Simulation summary

Compound & Symmetry & Case & Theory & Remark & Result \\
\hline
tetragonal TiVO4(100) slab & P-421m & 6.8 Å slab & SevenNet-l3i5 (machine-learned potential) & - & surface energy 0.74 J/m2 \\
ordered Ga0.5Al0.5N & - & slab model of the (100) surface, t_film ≈ 10 Å, surface ∥ parent {11-20}_hex, In replacing the outermost Al & PBEsol & - & theoretical smallest direct gap 1.482 eV \\
tetragonal PNbS4 & I-4 & W incorporated on the Nb sublattice (W(Nb)), 1 of 8 replaced & PBEsol & - & lattice constant a 5.611 Å; lattice constant c 9.343 Å; mean distance from the doped site to its 4 nearest neighbours 2.235 Å; change in volume per atom 0.308 % \\
Ge2SbAuTe5 & P3m1 & - & PET-OMat-S (machine-learned potential) & without LO-TO splitting & highest zone-center phonon frequency 165 cm-1 \\